Calculated properties

When the (100) surface plane of TiBrCl in P4/nmm, No. 129 (8.8 Å thin film) is calculated with DFT (LDA), the average nearest-neighbor distance is 2.480 Å, the extent of the slab's atomic coordinates along the surface normal is 10.13 Å and the shortest interatomic distance is 2.397 Å.

When the (100) surface of In3Cu5O4 in P2 (9.0 Å film) is calculated with DFT (PBE), the average nearest-neighbor distance is 1.974 Å, the extent of the slab's atomic coordinates along the surface normal is 7.997 Å and the shortest interatomic distance is 1.832 Å.

When the (100) surface plane of LuOs2Si2 in I4/mmm, No. 139 (8.2 Å thin film) is calculated with DFT (PBEsol), the average nearest-neighbor distance is 2.497 Å, the extent of the slab's atomic coordinates along the surface normal is 6.366 Å and the shortest interatomic distance is 2.341 Å.

We ran DFT (PBE) on the (10-10) surface plane of TaSiC2 in P63mc, No. 186 (8.3 Å thin film) and found that its average nearest-neighbor distance is 1.918 Å, its extent of the slab's atomic coordinates along the surface normal is 7.598 Å and its shortest interatomic distance is 1.802 Å.

We ran DFT (PBE) on the (010) surface plane of Ti2N2O in Cmc21, No. 36 (12.1 Å thin film) and found that its average nearest-neighbor distance is 1.833 Å, its extent of the slab's atomic coordinates along the surface normal is 11.83 Å and its shortest interatomic distance is 1.761 Å.

When the (11-20) surface plane of In2CN in R-3m, No. 166 (6.7 Å thin film) is calculated with DFT (PBE), the average nearest-neighbor distance is 2.280 Å, the extent of the slab's atomic coordinates along the surface normal is 4.993 Å and the shortest interatomic distance is 2.224 Å.

When the (110) surface plane of CoPtAl2 in P4/mmm, No. 123 (4.2 Å thin film) is calculated with DFT (PBE), the average nearest-neighbor distance is 2.510 Å, the extent of the slab's atomic coordinates along the surface normal is 2.239 Å and the shortest interatomic distance is 2.476 Å.

We ran DFT (r2SCAN) on the (11-20) surface plane of IrCu in R-3m, No. 166 (5.3 Å thin film) and found that its average nearest-neighbor distance is 2.497 Å, its extent of the slab's atomic coordinates along the surface normal is 3.996 Å and its shortest interatomic distance is 2.479 Å.

We ran DFT (PBE) on the (100) surface plane of ZnSiO3 in C2/m, No. 12 (14.9 Å thin film) and found that its average nearest-neighbor distance is 1.797 Å, its extent of the slab's atomic coordinates along the surface normal is 13.29 Å and its shortest interatomic distance is 1.718 Å.

When the (311) surface of Nb in Im-3m (5.5 Å film) is calculated with DFT (PBEsol), the average nearest-neighbor distance is 2.639 Å, the extent of the slab's atomic coordinates along the surface normal is 4.353 Å and the shortest interatomic distance is 2.527 Å.

When the (010) surface plane of InGaAs2 in Cm, No. 8 (8.4 Å thin film) is calculated with DFT (PBE), the average nearest-neighbor distance is 2.531 Å, the extent of the slab's atomic coordinates along the surface normal is 7.008 Å and the shortest interatomic distance is 2.468 Å.

When the (100) surface plane of Cd3Hg2Se5 in I-4m2, No. 119 (6.5 Å thin film) is calculated with DFT (PBEsol), the average nearest-neighbor distance is 2.599 Å, the extent of the slab's atomic coordinates along the surface normal is 4.753 Å and the shortest interatomic distance is 2.580 Å.

When the (010) surface plane of In2Ga2AlAs5 in Cm, No. 8 (6.2 Å thin film) is calculated with DFT (PBEsol), the average nearest-neighbor distance is 2.490 Å, the extent of the slab's atomic coordinates along the surface normal is 4.824 Å and the shortest interatomic distance is 2.432 Å.

When the (100) surface plane of CoAg2Cu in Ama2, No. 40 (4.3 Å thin film) is calculated with DFT (PBEsol), the average nearest-neighbor distance is 2.491 Å, the extent of the slab's atomic coordinates along the surface normal is 2.396 Å and the shortest interatomic distance is 2.161 Å.

We ran DFT (PBEsol) on the (11-20) surface plane of In3Ga2P3As2 in R3m, No. 160 (6.1 Å thin film) and found that its average nearest-neighbor distance is 2.469 Å, its extent of the slab's atomic coordinates along the surface normal is 4.856 Å and its shortest interatomic distance is 2.345 Å.

When the (0001) surface of C40 TaSi2 in P6222 (10.9 Å film) is calculated with DFT (PBEsol), the average nearest-neighbor distance is 2.575 Å, the extent of the slab's atomic coordinates along the surface normal is 8.921 Å and the shortest interatomic distance is 2.522 Å.

When the (110) surface plane of CoCu2 in C2/m, No. 12 (4.7 Å thin film) is calculated with DFT (PBEsol), the average nearest-neighbor distance is 2.352 Å, the extent of the slab's atomic coordinates along the surface normal is 3.677 Å and the shortest interatomic distance is 2.230 Å.

We ran DFT (PBE) on the (010) surface of ZrTiSi2 in Pmc21 (5.2 Å film) and found that its average nearest-neighbor distance is 2.525 Å, its extent of the slab's atomic coordinates along the surface normal is 4.236 Å and its shortest interatomic distance is 2.403 Å.

When a nanosheet of GeSb2Te4 in R3m, No. 160 (layer count 2) is calculated with r²SCAN+rVV10, the average nearest-neighbor distance is 2.966 Å, the geometric thickness (center to center of the outermost atoms) is 25.22 Å and the avg. interlayer spacing is 14.16 Å.

When the (010) surface plane of orthorhombic AgInS2 (12.3 Å thin film) is calculated with DFT (r2SCAN), the average nearest-neighbor distance is 2.462 Å, the extent of the slab's atomic coordinates along the surface normal is 11.23 Å and the shortest interatomic distance is 2.349 Å.

When the (001) surface of RuNiGe2 in P21/m (6.3 Å film) is calculated with DFT (PBEsol), the average nearest-neighbor distance is 2.358 Å, the extent of the slab's atomic coordinates along the surface normal is 5.373 Å and the shortest interatomic distance is 2.336 Å.

When the (100) surface plane of tetragonal YC2 (3.6 Å thin film) is calculated with DFT (r2SCAN), the average nearest-neighbor distance is 1.681 Å, the extent of the slab's atomic coordinates along the surface normal is 2.062 Å and the shortest interatomic distance is 1.297 Å.

We ran DFT (PBEsol) on the (11-20) surface plane of LiIr in P-6m2, No. 187 (6.6 Å thin film) and found that its average nearest-neighbor distance is 2.566 Å, its extent of the slab's atomic coordinates along the surface normal is 5.987 Å and its shortest interatomic distance is 2.504 Å.

When the (11-20) surface of AgCrS2 in R3m (3.5 Å film) is calculated with DFT (PBEsol), the average nearest-neighbor distance is 2.297 Å, the extent of the slab's atomic coordinates along the surface normal is 2.236 Å and the shortest interatomic distance is 2.236 Å.